Simulation summary

Compound; Space group; Method; Remark; Enthalpy of mixing ΔH_mix from the Fm-3m end members RbI and RbF [meV per atom]
Rb2IF; P4/mmm, no. 123; r2SCAN+D3(BJ); doubtful: it includes the strain energy of another functional's geometry; 283.0